bare Cu(111) slab, reaction AlMe3 → C3H8Al* + H* (by C-H scission; AlMe3 = trimethylaluminium) at a full inhibitor layer of butanethiol (bound by BuSH → C4H9S* + ½ H2; 6.1 per nm²), 1.48 nm² cell, gas at 10 Pa; transition-state theory on r2SCAN+rVV10 (remark: not checked against measurements; a structure isn't fully relaxed; from a constrained structure, not a true saddle; includes a rearrangement of the surface; the final products' energy is unknown; the inhibitors move aside, over an unknown barrier; with estimated vibrations); common logarithm of the net per-site reaction rate in s⁻¹ at 150 °C, competition from other reactions ignored: -34.7; common logarithm of the net per-site reaction rate in s⁻¹ at 250 °C, competition from other reactions ignored: -28.1; common logarithm of the net per-site reaction rate in s⁻¹ at 350 °C, competition from other reactions ignored: -23.6
bare Ru(0001) slab, reaction SiH(NMe2)3 → Si(NMe2)3* + H* (SiH(NMe2)3 = tris(dimethylamino)silane) at a full inhibitor layer of (dimethylamino)trimethylsilane (bound by SiMe3(NMe2) → SiC5H14N* + ½ H2; 1.9 per nm²), 1.57 nm² cell, gas at 10 Pa; transition-state theory on r2SCAN+rVV10 (remark: not checked against measurements; from a constrained structure, not a true saddle; the inhibitors move aside, over an unknown barrier; the top may be a constrained point on the way into the layer; with estimated vibrations); common logarithm of the net per-site reaction rate in s⁻¹ at 150 °C, competition from other reactions ignored: -6.3; common logarithm of the net per-site reaction rate in s⁻¹ at 250 °C, competition from other reactions ignored: -5.6; common logarithm of the net per-site reaction rate in s⁻¹ at 350 °C, competition from other reactions ignored: -5.0
amorphous Al₂O₃ surface with an OH density of 7.2 nm⁻², reaction O-H* + MoO2Cl2 → O-MoO2Cl* + HCl at a full inhibitor layer of isopropanol (bound by iPrOH + OH* → C3H7O* + H2O; 3.6 per nm²), 1.11 nm² cell, gas at 10 Pa; transition-state theory on rev-vdW-DF2//r2SCAN+rVV10 (remark: not checked against measurements; one patch of a glass that a learned potential made; the slab has a lower form; with estimated vibrations); common logarithm of the net per-site reaction rate in s⁻¹ at 250 °C, competition from other reactions ignored: -3.7; common logarithm of the net per-site reaction rate in s⁻¹ at 400 °C, competition from other reactions ignored: -3.2; common logarithm of the net per-site reaction rate in s⁻¹ at 550 °C, competition from other reactions ignored: -2.8
Si(100)-(2×1), with one OH and one H on each dimer, and every OH on the same side of the row, reaction Si-H* + MoO2Cl2 → Si-(MoO2Cl2·H)*, 1.18 nm² cell, gas at 10 Pa; transition-state theory on HSE06-D3(BJ)//r2SCAN+rVV10 (remark: r2SCAN+rVV10 missed its lab check on sticking probabilities; the product can fall back, so it assumes a further step that takes 1 s; with estimated vibrations); common logarithm of the net per-site reaction rate in s⁻¹ at 150 °C, competition from other reactions ignored: -1.8; common logarithm of the net per-site reaction rate in s⁻¹ at 250 °C, competition from other reactions ignored: -4.0; common logarithm of the net per-site reaction rate in s⁻¹ at 350 °C, competition from other reactions ignored: -5.7; common logarithm of the net per-site reaction rate in s⁻¹ at 450 °C, competition from other reactions ignored: -6.8
α-cristobalite SiO₂(101) slab terminated with NH₂ at 4.9 groups/nm², reaction NH2* + aniline → NHPh* + NH3, 1.63 nm² cell, gas at 10 Pa; transition-state theory on HSE06-D3(BJ)//r2SCAN+rVV10 (remark: r2SCAN+rVV10 missed its lab check on sticking probabilities; the slab has a lower form; the surface is metastable, as it has a lower form); common logarithm of the net per-site reaction rate in s⁻¹ at 150 °C, competition from other reactions ignored: -10.4; common logarithm of the net per-site reaction rate in s⁻¹ at 250 °C, competition from other reactions ignored: -8.7; common logarithm of the net per-site reaction rate in s⁻¹ at 350 °C, competition from other reactions ignored: -7.5; common logarithm of the net per-site reaction rate in s⁻¹ at 450 °C, competition from other reactions ignored: -6.6
bare (100) face of TiN, reaction RuCp2 → C10H9Ru* + H* (by C-H scission, on the surface's metal atoms; RuCp2 = bis(cyclopentadienyl)ruthenium) at a full inhibitor layer of butanal (bound by butanal → C4H7O* + ½ H2; 5.6 per nm²), 1.78 nm² cell, gas at 10 Pa; transition-state theory on rev-vdW-DF2//r2SCAN+rVV10 (remark: not checked against measurements; from a constrained structure, not a true saddle; its electronic state is in doubt; the final products' energy is unknown; with estimated vibrations); common logarithm of the net per-site reaction rate in s⁻¹ at 150 °C, competition from other reactions ignored: -61.6; common logarithm of the net per-site reaction rate in s⁻¹ at 250 °C, competition from other reactions ignored: -49.8; common logarithm of the net per-site reaction rate in s⁻¹ at 350 °C, competition from other reactions ignored: -41.7
a-Si₃N₄ (F: 4.3 nm⁻², NH: 4.3 nm⁻²), reaction Ru(tmm)(CO)3 → Ru(tmm)(CO)2* + CO (Ru(tmm)(CO)3 = tricarbonyl(trimethylenemethane)ruthenium), 1.16 nm² cell, gas at 10 Pa; transition-state theory on r2SCAN+rVV10 (remark: this method missed its lab check on sticking probabilities; its edge-sharing tetrahedra may be unusually reactive; one patch of a glass that a learned potential made; the slab has a lower form; with estimated vibrations); common logarithm of the net per-site reaction rate in s⁻¹ at 150 °C, competition from other reactions ignored: -15.1; common logarithm of the net per-site reaction rate in s⁻¹ at 250 °C, competition from other reactions ignored: -12.2; common logarithm of the net per-site reaction rate in s⁻¹ at 350 °C, competition from other reactions ignored: -10.2; common logarithm of the net per-site reaction rate in s⁻¹ at 450 °C, competition from other reactions ignored: -8.7
amorphous HfO₂ surface with an OH density of 6.7 nm⁻², reaction O-H* + Ru(EtCp)2 → O-Ru(EtCp)* + EtCpH (Ru(EtCp)2 = bis(ethylcyclopentadienyl)ruthenium) at a full inhibitor layer of acetylacetone (enol) (bound by Hacac + OH* → C5H7O2* + H2O; 3.3 per nm²), less one molecule per cell,, 1.19 nm² cell, gas at 10 Pa; transition-state theory on HSE06-D3(BJ)//r2SCAN+rVV10 (remark: not checked against measurements; a higher saddle may lie on the way; crowded by its periodic images; from a constrained structure, not a true saddle; one patch of a glass that a learned potential made; the separated products may be too high; with estimated vibrations); common logarithm of the net per-site reaction rate in s⁻¹ at 150 °C, competition from other reactions ignored: -32.1; common logarithm of the net per-site reaction rate in s⁻¹ at 250 °C, competition from other reactions ignored: -26.3; common logarithm of the net per-site reaction rate in s⁻¹ at 350 °C, competition from other reactions ignored: -22.4